| formula | method | remark | result |
|---|---|---|---|
| Hf3Pd gate on ZrO2 | r²SCAN | a learned potential made the glass | work function of the separated electrode 3.613 eV; unrelaxed work of separation 4.156 J/m^2 |
| crystalline MoW gate on HfO2, interfacial oxygen 2 nm⁻² | r²SCAN | a learned potential made the glass | work function of the separated electrode 4.962 eV; unrelaxed work of separation 2.726 J/m^2 |
| crystalline HfC gate on HfSiO4, interfacial oxygen 7 nm⁻² | r²SCAN | a learned potential made the glass | work function of the separated electrode 4.673 eV |
| largely disordered Be3Ti gate on Al2O3, interfacial oxygen 7 nm⁻² | r²SCAN | a learned potential made the glass | work function of the separated electrode 3.950 eV |
| crystalline Ti on amorphous HfO2 with 7 O/nm² between them | r²SCAN | a learned potential made the glass | work function of the separated electrode 4.371 eV; unrelaxed work of separation 3.892 J/m^2 |
| OsPt on amorphous HfO2 | r²SCAN | a learned potential made the glass | work function of the separated electrode 5.110 eV; unrelaxed work of separation 1.807 J/m^2 |
| crystalline CuTc gate on HfO2, interfacial oxygen 2 nm⁻² | r²SCAN | a learned potential made the glass | work function of the separated electrode 5.270 eV; unrelaxed work of separation 2.114 J/m^2 |
| crystalline Zn gate on Al2O3, interfacial oxygen 2 nm⁻² | r²SCAN | a learned potential made the glass | work function of the separated electrode 4.770 eV; unrelaxed work of separation 1.977 J/m^2 |
| largely disordered NiZr gate on HfO2, interfacial oxygen 2 nm⁻² | r²SCAN | a learned potential made the glass | work function of the separated electrode 3.922 eV; unrelaxed work of separation 3.989 J/m^2 |
| largely disordered Lu gate on Al2O3, interfacial oxygen 7 nm⁻² | r²SCAN | a learned potential made the glass | work function of the separated electrode 3.223 eV |
| crystalline NiW gate on HfO2 | r²SCAN | a learned potential made the glass | work function of the separated electrode 4.578 eV; unrelaxed work of separation 2.985 J/m^2 |
| largely disordered Cd3Ru gate on ZrO2, interfacial oxygen 7 nm⁻² | r²SCAN | a learned potential made the glass | work function of the separated electrode 4.905 eV |